DD-PBE0 on HSE06 geometries predicts that a Ta_Hf center in orthorhombic hafnium oxide (space group Pca2₁, orthorhombic) (charge -2, spin 1/2, about C1 symmetry, nucleus: Hf with 7 O at 2.05 to 2.44 Å, 3.09 Å from the atom with the most spin) (remark: this charge is never the stable one; the electron may be partly the host's own) has a spin density integrated over the atom's Voronoi cell of 0.074 electrons.
PBEsol on HSE06 geometries gives Fe on La's site in hexagonal La2O3 (space group P-3m1) (charge 0, spin 5/2, about C3v symmetry, nucleus: O with 1 Fe at 1.93 Å and 3 La at 2.37 Å, 1.93 Å from the atom with the most spin) a ¹⁷O isotropic hyperfine coupling constant of -10.3 MHz, an electron–nuclear dipolar coupling constant T for ¹⁷O (A∥ = A_iso + 2T) of -2.49 MHz, a ¹⁷O C_Q of -2.13 MHz and a spin density integrated over the atom's Voronoi cell of 0.229 electrons.
r2SCAN on r2SCAN+rVV10 geometries predicts that a C atom (in C2H5N; bonded to 3 H and N) of the adsorbed product of the step NMe2* → MeN=CH2* + H* (earlier: NMe2 is adsorbed alone) on clean Rh(111) surface (θ = 1.01 nm⁻²) (remark: the product may have lower forms) has a ground-state Bader charge of C of 0.43 e, a net Bader charge of the core-ionized carbon atom, core-hole charge included of -0.74 e and a Bader electron gain ΔN of the adsorbate in response to core ionization (overestimates the transferred charge) of 0.60.
r2SCAN gives an In atom (bonded to 5 O; 3.50 Å from the defect) at interstitial H (charge -1; as H on metal; nearest metals Zn at 1.7 Å, Zn at 1.8 Å, Zn at 1.9 Å, Ga at 3.5 Å and In at 3.5 Å) in non-crystalline In–Ga–Zn oxide with [In]:[Ga]:[Zn] = 2:1:3 (remark: such values missed their lab check, which had only other elements; a learned potential made the glass; usually not the lowest form at this charge; includes a lasting rearrangement of the glass) a QCC C_Q for In-115 of 137 MHz and a quadrupolar asymmetry of 0.51.